Formula; Space group; Method; Result
As1 Au1 K2 S4; P21/m; r2SCAN+rVV10; formation energy -0.8 eV per atom
TlGaO2 (thallium gallium oxide); C2; a fit to the RPA's screening (on r2SCAN's bands); screening parameter 1.31 Å⁻¹